Simulation summary

Calculations on a (010)-oriented surface of In2 N3 Sc1 (No. 71) (7.0 Å film) with hybrid DFT (HSE06) yield a mean NN distance of 2.260 Å, a z_max − z_min of the slab's atomic positions of 4.635 Å and a minimum interatomic distance of 2.178 Å.
With DFT-PBEsol, we obtain for Ba3 Fe1 O9 Ta2 (No. 164) a net magnetization of 0.27 μB per atom.
Calculations on the neutral V_O defect (site 2 of 3) in huntite-type LaFe3B4O12 (40-atom cell) with DFT (r2SCAN) (remark: not the ground state) yield an average outward breathing displacement of the defect's nearest neighbours of 0.617 Å and a largest host-atom relaxation distance of 0.617 Å.
Calculations on the (100) surface of AgCd2AlSe4 (I-42m) (6.0 Å film) with hybrid DFT (HSE06) yield an electron affinity of 4.26 eV.
Calculations on a (100)-oriented surface of As1 Sc1 Sr1 (No. 139) (4.4 Å film) with r2SCAN+SOC yield an electron work function of 2.90 eV.
Calculations on Se2 Te1 Y2 (No. 71) with DFT (r2SCAN) yield a CBM effective mass of 0.41 m_0.
With DFT (r2SCAN), we obtain for a (110)-oriented surface of Al5 Ir1 Ni2 Rh2 (No. 123) (6.2 Å film) an electron work function of 4.86 eV.
With DFT (r2SCAN), we obtain for Ti3Pt2NiGe3 (P3m1) a V/N of 16.7 A^3/atom.